Simulation summary

| crystal | symmetry | case | functional | remark | result | measured |
|---|---|---|---|---|---|---|
| PtMo | - | slab cut parallel to the (100) plane, about 11 Å thick ({0001} on the underlying hexagonal axes) | LDA | - | calculated band gap 0.00 eV | - |
| Bi$_2$Te$_3$ | R-3m, no. 166 | - | PBE+D3(BJ) | doubtful: the gap is so narrow that the bands may be inverted | CBM effective mass 0.09 m_e | electron mass = 0.58 m_e (tetradymite, density-of-states) |
| rock-salt ScN | Fm-3m | (001) surface, 6.8 Å film | HSE03 | - | E$_{vac}$ − E$_{CBM}$ 2.93 eV | - |
| MoVGe$_4$ | P2$_1$/m, no. 11 | - | PW91 | doubtful: it includes the strain energy of another functional's geometry | ΔH$_f$ -0.13 eV atom⁻¹ | - |
| SnHfO$_4$ | Cm, no. 8 | neutral Sn-site vacancy (V$_\text{Sn}$) (site 2 of 2), 36-atom cell | r²SCAN | doubtful | calculated largest E$_g$ near the Fermi energy 2.067 eV; calculated ε(lowest unoccupied) − ε(highest occupied) 0.569 eV | - |
| α-CsCl | - | (110) face, 8.4 Å film | HSE06 | - | ionisation energy 6.30 eV | CsCl (Pm-3m): ionisation energy = 7.71 eV (photoelectric threshold) |
| SiO$_2$ | P2$_1$3, no. 198 | neutral O-site vacancy (V$_\text{O}$) (site 1 of 2), 24-atom cell | r²SCAN | - | calculated largest E$_g$ near the Fermi energy 6.184 eV; calculated ε(lowest unoccupied) − ε(highest occupied) 6.184 eV | undoped SiO2 (amorphous, fused silica): band gap = 9.0 eV (298 K) |
| Zn$_3$MgCoO$_5$ | Imm2, no. 44 | - | PBE | - | average distance d$_{avg}$ from Mg to the 6 nearest atoms 2.130 Å | - |
| Co$_8$Nb$_3$Ta | R3m, no. 160 | Fe atom occupying a Co lattice site (Fe$_\text{Co}$) (site 1 of 4), 12.5% Fe | PBEsol | - | lattice parameter a 4.709 Å; c-axis lattice parameter 22.99 Å; avg. dopant–NN distance (6 neighbors) 2.349 Å; ΔV$_{atom}$/V$_{atom}$ 0.349 % | - |
| Ti$_4$C$_3$N | R-3m, no. 166 | neutral N-on-C antisite (N$_\text{C}$) (site 2 of 2), 32-atom cell | PBEsol | - | near-Fermi-level density of states (DOS, window half-width ≈ 0.4 eV) 0.255 states/eV per atom | - |
| Ta4Mo2SiCN4 | Imm2 | - | PET-OMat-S (machine-learned potential) | - | maximum phonon frequency at Γ (simulation cell) 641.7 cm⁻¹ | - |
| In$_4$S$_5$Se | C2, no. 5 | Cd atom occupying an In lattice site (Cd$_\text{In}$) (site 2 of 2), 1 in 16 | LDA | doubtful | total magnetic moment per cell 0.071 Bohr magnetons; largest atomic spin magnetic moment 0.009 Bohr magnetons | - |
| ZnHgSeTe | P3m1, no. 156 | (11-20) face, 6.5 Å film | r²SCAN | - | average distance from each atom to its closest neighbor 2.507 Å; slab thickness between the outermost nuclei 4.644 Å; shortest nearest-neighbor distance 2.377 Å | - |
| WTaN$_2$ | Pmm2, no. 25 | neutral H in an interstitial position (H$_\text{i}$), 32-atom cell, from the pure elements | PBEsol | - | E$_f$ 1.71 eV | - |
| In$_2$Cu$_3$Li | P-3m1, no. 164 | - | PBE | - | near-Fermi-level density of states (DOS, window half-width ≈ 0.4 eV) 0.375 states/eV per atom | - |
| Ba$_2$AgLiF$_6$ | Fm-3m, no. 225 | - | PBE | - | CBM effective mass 0.52 m_e | - |
| SnNiTi | I-4m2, no. 119 | Ir atom occupying a Ni lattice site (Ir$_\text{Ni}$), under +0.75% of biaxial strain in the (001) plane, 1 in 8 | PBE | - | substitution energy -0.01 eV | - |
| ZrTi2C3 | P-3m1 | - | optB88-vdW | - | near-Fermi-level density of states (DOS, window half-width ≈ 0.4 eV) 0.162 states/eV per atom | - |
| Ag$_6$AuPd | P4/mmm, no. 123 | neutral Pd-on-Au antisite (Pd$_\text{Au}$), 32-atom cell, from the pure elements | PBEsol | - | E$_f$ -0.03 eV | - |
| GeTi$_3$O$_8$ | C222, no. 21 | N atom occupying an O lattice site (N$_\text{O}$) (site 1 of 3), 4.17% N | PBE0 | - | calculated ε(lowest unoccupied) − ε(highest occupied) 3.010 eV; total magnetic moment per cell 1 Bohr magnetons; largest atomic spin magnetic moment 0.546 Bohr magnetons | - |
| Ge2BiSbTe4Se | Cm | - | PBEsol | - | ΔH$_f$ -0.11 eV atom⁻¹ | - |
| rock-salt TiN | - | neutral interstitial N (N$_\text{i}$), 32-atom cell, N-rich | PBE | - | E$_f$ 4.75 eV | - |
| NiCoFe$_2$ | P4/mmm, no. 123 | - | MACE-MPA-0 (machine-learned potential) | doubtful: the cell is unstable against strain in DFT | incompressibility 181 GPa | - |
| Ge$_2$SSe$_3$ | - | nanosheet | r²SCAN | doubtful | E$_{vac}$ − E$_{CBM}$ 5.67 eV | - |